First-principles data

| compound | symmetry | system | method | volume [Å³/atom] |
|---|---|---|---|---|
| AsTe | Fm-3m | +1.6% axial strain in the [111] direction | GGA-PBEsol | 25.0 |